{"compound": "(111) surface of cubic bixbyite Y2O3, initially clean, following adsorption of 0.5 HF nm⁻²", "system": "1.94 nm² slab cell", "method": "r²SCAN+rVV10", "remark": "from a provisional projection", "initial-state average ICOHP of the back bonds to O left unbroken, for surface Y that gains 1 added F neighbors [eV]": -4.04, "mean ICOHP per intact Y–O back bond in the modified surface, surface Y carrying 1 added F [eV]": -3.68}
{"compound": "amorphous InGaZnO4", "system": "Zn atom (neighbours O at 1.94, 1.96 and 2.07 Å; H at 1.62 Å; nearest metal Ga at 2.85 Å; 1.62 Å from the defect) at interstitial H (charge -1; as H on metal; nearest metals Zn at 1.6 Å, Ga at 1.8 Å, Ga at 2.7 Å, In at 3.1 Å and Ga at 3.3 Å)", "method": "DFT-r2SCAN", "remark": "not checked against measurements; a learned potential made the glass; usually not the lowest form at this charge; without the cell's charged background, about 0.2 eV higher per unit of positive charge; with the core hole its sign may differ", "Zn 1s XPS binding energy shift (initial-state approximation) referenced to the mean of all Zn sites in the defect-free film [eV]": 0.53, "Zn 1s binding energy shift in the initial-state approximation, relative to the same atom without the defect [eV]": 0.09}
{"compound": "gas-phase reaction Ni(EtCp)2 + HF → Ni(EtCp)F + EtCpH", "method": "ωB97M(2)//PBE0-D3(BJ)", "remark": "not checked against measurements; the saddle lies below the separated products; far from the other functionals; the barrier from the reactants' complex may be much higher", "enthalpy of activation, ΔH‡, at T = 298 K for a single step, with separated reactants as the zero of enthalpy [kJ mol⁻¹]": 90.7}
{"compound": "polar Pca2₁ phase of ZrO2 with 3.12 cat.% Ca and compensating vacancies on 1.56% of O sites", "system": "stress-free, one Zr31CaO63 SQS, monodomain, 1 = long axis, 3 = polarization direction with fluorite as the nonpolar reference", "method": "DFT-PBEsol", "remark": "not checked against measurements", "elastic stiffness C11 [GPa]": 350, "elastic stiffness C22 [GPa]": 362, "elastic stiffness C33 [GPa]": 359, "elastic stiffness C23 [GPa]": 124, "elastic stiffness C13 [GPa]": 113, "elastic stiffness C12 [GPa]": 143}
{"compound": "GaAs", "space_group": "F-43m", "system": "Fe on Ga's site at the As core of the 90° Shockley partial, Burgers vector 1/6⟨112⟩, line along ⟨110⟩, glide plane (111), core structure: glide set, with the double-period reconstruction, one defect per 16.0 Å of line", "method": "DFT-r2SCAN", "remark": "this method missed its lab check in Si; includes the potential of a charged line, which depends on the cell", "binding energy to the dislocation in charge state -1 (positive = attractive) [eV]": 0.75}
{"compound": "clean Mo(110)", "system": "C atom (bonded to 3 C and Ru; one of 2 alike) of intact adsorbed tricarbonyl(2,3-dimethylbutadiene)ruthenium, surface coverage 0.89 nm⁻²", "method": "r²SCAN ΔSCF on r²SCAN+rVV10 geometries", "remark": "its lab check passed, but had no case like this; at best metastable, as a reacted form is lower; a charge-transfer final state, so the main line may lie higher", "binding energy Eb of the carbon 1s level with respect to the Fermi energy after calibration to one experimental line [eV]": 284.92}
{"compound": "In-doped tetragonal (P42/nmc) ZrO2 with In on 6.25% of cation sites and compensating vacancies on 1.56% of O sites", "system": "cell and ions relaxed to zero stress, single Zr30In2O63 SQS cell", "method": "DFT-HSE06", "remark": "the same calculation in r2SCAN+rVV10 missed its lab check", "direction-averaged clamped-strain static permittivity": 51.7, "lowest principal clamped static permittivity ε^S": 19.3, "intermediate principal value of the clamped static dielectric tensor": 62.9, "maximum principal value of the clamped static dielectric tensor (constant strain)": 73.0}
{"compound": "interstitial hydrogen in amorphous indium zinc oxide (In:Zn = 1:2)", "system": "site-averaged, Fermi level at the conduction band minimum (n-type limit), ½H2 reference", "method": "DFT-r2SCAN", "remark": "a learned potential made the glass; not checked against measurements; some of its traps are shallow in r2SCAN, and may ionise in a larger cell", "formation energy at charge -1 [eV]": 1.08, "formation energy in charge state -1 (hydride configurations only for charge -1) [eV]": 1.41}
{"compound": "polar orthorhombic (Pca21) Hf0.5Zr0.5O2 with Mg on 3.12% of the cation sites and compensating vacancies on 1.56% of the O sites", "system": "(001) film at 0% biaxial strain, one quasi-random Zr16Hf15MgO63 cell, single domain, axis 1 the long one and 3 along the polarization as counted from fluorite", "method": "r²SCAN+rVV10", "frozen-ion piezoelectric stress coefficient e33 [C m⁻²]": 0.60, "internal-relaxation part of the piezoelectric stress coefficient e33 [C m⁻²]": -1.94, "frozen-ion elastic constant C33 [GPa]": 433}
{"compound": "Si2N2O", "space_group": "Cmc21", "system": "N_O–N_O, charge +2, C1 but nearly Cs symmetry, local vibrational mode: the 2nd highest of 2, in a phonon gap", "method": "RPBE at r²SCAN's lattice", "remark": "its lab check passed, but had no case like this", "wave number within the harmonic approximation [cm-1]": 836}
{"compound": "(0001) face of beta-Si3N4 bearing 6.0 NH2 and 6.0 NH species per square nanometre", "system": "Cl atom (in Cl2H2NZr; bonded to Zr; accepting an H bond from N; Cl-Zr 2.56 Å) of the adsorbed product of the step N-ZrCl3* + NH3 → N-ZrCl2(NH2)* + HCl (earlier: ZrCl4 binds at N-H and loses Cl as HCl), surface coverage 0.67 nm⁻²", "method": "r²SCAN on r²SCAN+rVV10 geometries", "remark": "the product may have lower forms", "Bader charge on Cl in the ground state [e]": -0.74, "Cl Bader charge (core-hole state, incl. hole charge) [e]": 0.03, "core-hole-induced increase in the adsorbate's Bader electron count (overestimates CT)": 0.23}
{"compound": "amorphous SiO2 with 4.1 OH per 100 Å² of surface", "system": "tetrakis(tert-butoxo)hafnium adsorbed on a full inhibitor layer of (dimethylamino)trimethylsilane (bound by SiMe3(NMe2) + H* → SiC3H9* + C2H7N; 2.8 per nm²), less one molecule per cell,, in-plane cell area 1.45 nm²", "method": "transition-state theory on ωB97M-V//r²SCAN+rVV10", "remark": "not checked against measurements; one patch of a glass that a learned potential made; the slab has a lower form; with estimated vibrations", "Arrhenius activation energy for molecular desorption (250 °C) [eV]": 1.03, "decadic logarithm of the molecular desorption rate constant in s⁻¹ at 150 °C": 8.5, "decadic logarithm of the molecular desorption rate constant in s⁻¹ at 250 °C": 10.9, "decadic logarithm of the molecular desorption rate constant in s⁻¹ at 350 °C": 12.5}
{"compound": "clean Ru(0001)", "system": "MoCl5 adsorbed on a full inhibitor layer of butanethiol (bound by BuSH → C4H9S* + ½ H2; 5.7 per nm²), less one molecule per cell,, in-plane cell area 1.57 nm²", "method": "rev-vdW-DF2//r²SCAN+rVV10", "remark": "not checked against measurements; it binds more strongly between the inhibitors; the adsorbed precursor is ionized, so this holds only at about one per cell", "energy of molecular adsorption, with negative values meaning bound [eV]": -1.66}
{"compound": "aqueous [Ru(H2PO4)(H2O)5]²⁺", "system": "octahedral, doublet, ligand bound by 1 phosphoryl O, protonated at phosphoryl O ×2; ligand, in any protonation state: phosphate", "method": "ωB97M-V/SMD//B3LYP-D4 with no outer waters", "q_IAO(Ru) [e]": 1.43, "total IAO charge on coordinated H2PO4 [e]": -0.52, "mean net charge per inner-sphere water molecule in the intrinsic atomic orbital basis [e]": 0.22, "highest IAO charge on any H atom [e]": 0.455, "electron spin population at the ruthenium centre": 0.92}
{"compound": "amorphous phase of In-Ga-Zn-O with 3:1:1 cation stoichiometry", "system": "O atom (bonded to 2 In and 1 Ga; 2.90 Å from the defect) at an O vacancy (charge 0; the missing O was bonded to 3 In and 1 Ga; nearest metals Ga at 1.6 Å, In at 1.8 Å, In at 2.4 Å, In at 2.7 Å and In at 3.4 Å)", "method": "DFT-r2SCAN", "remark": "not checked against measurements; a learned potential made the glass; with the core hole its sign may differ", "O 1s XPS binding energy shift (initial-state approximation) referenced to the mean of all O sites in the defect-free film [eV]": -0.14, "O 1s binding energy shift in the initial-state approximation, relative to the same atom without the defect [eV]": -0.06}
{"compound": "breaking of the germanium-germanium bond in GeH2(GeH3)-GeH3 (a molecular model of germanium) by the H2F3⁻ ion in water", "system": "microsolvated by 3 additional H2O, c(etchant) = 1 mol/L, direct path without an adduct", "method": "ωB97M-V/C-PCM//B3LYP-D4", "remark": "this method missed its lab check", "complexation free energy at 25 °C (reactant complex minus separated reactants) [kJ mol⁻¹]": 44.2, "Gibbs energy at 25 °C of the activated complex (forming Ge···F, breaking Ge···Ge, transfer of 3 H) minus that of the isolated reactants [kJ mol⁻¹]": 167.5, "ΔG(separated reactants → product complex) at 25 °C [kJ mol⁻¹]": 41.1}
{"compound": "CF3⁺ + GeH2 + 2e⁻ fragmentation channel of gas-phase GeH2(CF3) under electron impact", "method": "ωB97M-V//ωB97X-D3(BJ)", "remark": "not checked against measurements", "thermodynamic threshold energy at 0 K [eV]": 10.98}
{"compound": "bare rutile TiO2(110)", "system": "ordered monolayer of the phosphonic acid C12H27O3P (R-PO(OH)2 → RPO3H* + H*, R = dodecyl, H* on a surface anion)", "method": "optB88-vdW on rev-vdW-DF2 geometries", "remark": "this kind of calculation missed its lab check; sensitive to the slab's thickness; at one density or more, not every molecule is bonded to the surface; at one density or more, protons moved, so the layer isn't quite the equation's product", "packing density with the lowest energy per molecule among 2.61, 3.49 and 5.23 [molecules/nm²]": 2.61}
{"compound": "[VO2(H2O)4]⁺(aq) + H3PO4(aq) ⇌ [VO2(H3PO4)(H2O)3]⁺(aq) + H2O", "system": "ligand, in any protonation state: phosphate", "method": "ωB97M-V/SMD//B3LYP-D4 with 12 explicit outer waters", "remark": "not checked against measurements, and ωB97M-V/SMD's mean absolute error on binding constants is 1.8 log units; a species often fell apart among outer waters", "log_10 K (25 °C)": -3.2, "standard reaction Gibbs energy at 25 °C [kJ mol⁻¹]": 18.1}
{"compound": "surface-bound MoF4 on (10-11)-oriented hexagonal MoSi2 with silicon termination", "method": "detailed balance with unit sticking on optB88-vdW//rev-vdW-DF2", "remark": "the same calculation in rev-vdW-DF2 missed its lab check on binding energies; the surface itself rearranges", "log10(kd/s⁻¹) for desorption at 200 °C": -8.5, "log10(kd/s⁻¹) for desorption at 300 °C": -3.6, "log10(kd/s⁻¹) for desorption at 400 °C": -0.2}
{"compound": "palladium in place of an tantalum atom in amorphous TaN", "system": "site average", "method": "DFT-r2SCAN", "remark": "not checked against measurements; a learned potential made the glass", "E_sub with μ_Pd and μ_Ta set to the bulk elements [eV]": 2.27}
{"compound": "Mn(MeCp)(CO)3 adsorbed on hydroxylated α-Al2O3(0001), with 15.3 bridging OH per nm²", "system": "0.73 intact molecules per nm²", "method": "r²SCAN+rVV10", "surface deformation energy [eV]": 0.05, "ΔE_def of the adsorbate [eV]": 0.02, "interaction energy between the distorted adsorbate and distorted surface [eV]": -0.92, "dispersion component of the adsorption energy from the nonlocal correlation functional [eV]": -0.45}
{"compound": "hydrogen-covered (0001) face of 4H-SiC with bilayer-high surface steps", "system": "reaction SiHCl(g) + H* → SiH2Cl* (insertion in a surface bond) at a surface C atom at a step's edge, in-plane supercell area 2.62 nm²", "method": "ωB97M-V//r²SCAN+rVV10 with a CCSD(T) cluster correction", "remark": "not checked against measurements", "E_ads before reaction (negative = bound) [eV]": -0.53, "E_rxn (product vs. separated reactants) [eV]": -1.89}
{"compound": "adsorbed O2 on Al-terminated RuAl(100)", "method": "optB88-vdW//rev-vdW-DF2", "remark": "the same calculation in rev-vdW-DF2 missed its lab check", "chemisorption or physisorption energy (negative if bound) [eV]": -3.60, "formation energy ΔEf with respect to gaseous H2O and H2 [eV]": 1.16}
{"compound": "free pair of neutral scandium and molybdenum atoms", "system": "head-on approach along the lowest potential curve found, at the stated c.m. energy", "method": "scalar-relativistic LDA", "remark": "not checked against measurements", "minimum interatomic separation R_min in a collision at 1 eV [Å]": 1.581, "minimum interatomic separation R_min in a collision at 3 eV [Å]": 1.527, "minimum interatomic separation R_min in a collision at 10 eV [Å]": 1.409, "minimum interatomic separation R_min in a collision at 30 eV [Å]": 1.243, "minimum interatomic separation R_min in a collision at 100 eV [Å]": 1.014, "minimum interatomic separation R_min in a collision at 300 eV [Å]": 0.800}
{"compound": "HfHF⁻ + F dissociation channel of isolated HfHF2⁻", "method": "ωB97M-V//ωB97X-D3(BJ)", "remark": "not checked against measurements", "fragmentation energy at 0 K [eV]": 7.15}
{"compound": "gas-phase reaction [BH2(OtBu)]2 → 2 BH2(OtBu)", "method": "PBE0-D3(BJ)", "remark": "not checked against measurements", "enthalpy change of dissociation at 298 K [kJ mol⁻¹]": 56.1, "reaction entropy at a temperature of 298 K and a pressure of 1 bar [J/(mol K)]": 208}
{"compound": "2H-MoSe2", "space_group": "P63/mmc", "system": "La_Mo", "method": "DD-RSH-CAM", "shortest La–Se separation, defect charge 0 [Å]": 2.81, "La off-site displacement, q = 0 [Å]": 0.02, "shortest La–Se separation, defect charge -1 [Å]": 2.81, "La off-site displacement, q = -1 [Å]": 0.01, "shortest La–Se separation, defect charge -2 [Å]": 2.80, "La off-site displacement, q = -2 [Å]": 0.01}
{"compound": "Zn-doped GaN (P63mc, 2.78% of Ga sites substituted, 1.2×10²¹ cm⁻³)", "system": "regularly spaced neutral dopants, constrained to the pristine r2SCAN cell, no SO coupling", "method": "TASK on r²SCAN geometries", "remark": "not checked against measurements", "dopant scattering strength for holes 0.17 eV from the band edge at scattering vector 0.61 Å⁻¹, as rms matrix element times cell volume [eV Å³]": 57}
{"compound": "single ruthenium adatom at a close-packed step of Rh(100)", "method": "transition-state theory on r²SCAN+rVV10 with PBEsol's prefactor", "remark": "this method missed its lab check on barriers; the program warned about an electronic state; functionals disagree on its spin; the slab's magnetism may be an artefact; the prefactor is assumed, and may be tenfold off", "kex,down per path (T = 25 °C) [s⁻¹]": 0.00057, "kex,down per path (T = 100 °C) [s⁻¹]": 0.82, "kex,down per path (T = 250 °C) [s⁻¹]": 3200, "kex,down per path (T = 400 °C) [s⁻¹]": 320000}
{"compound": "GaN:Se (P6₃mc) with [Se] = 9.2×10²⁰ cm⁻³ (2.08% of N sites)", "system": "regularly spaced neutral dopants, constrained to the pristine r2SCAN cell, no SO coupling", "method": "LAK on r²SCAN geometries", "remark": "the same calculation in HSE06 missed its lab check", "theoretical Δ(EC − EV) of the pristine host with the same density n of jellium-compensated electrons [eV]": -0.016, "shift of the absorption edge to higher energy in the dopant-free host with the same number of extra electrons in jellium [eV]": 1.277, "optical effective mass of the undoped host with the same number of electrons added in a jellium background [m_0]": 0.419, "unscreened ħω_p (undoped host, same electron count, jellium background) [eV]": 1.74}
{"compound": "Ge", "space_group": "Fd-3m", "system": "recoiling Ge atom, bonded to 4 Ge, 144-atom cell at 0 K, kicked along [-1 0.19 0], 47° from pointing at a bonded neighbour, on a line that passes 1.5 Å from the Ge atom 4.5 Å ahead, one trajectory after a recoil of 20.6 eV", "method": "r²SCAN molecular dynamics", "E_kin of the PKA at 58.25 fs [eV]": 5.87, "E_kin of the PKA at 89.33 fs [eV]": 0.34, "E_kin of the PKA at 131.09 fs [eV]": 0.07, "E_kin of the PKA at 200.33 fs [eV]": 0.59, "E_kin of the PKA at 301.17 fs [eV]": 0.46, "E_kin of the PKA at 446.43 fs [eV]": 0.03}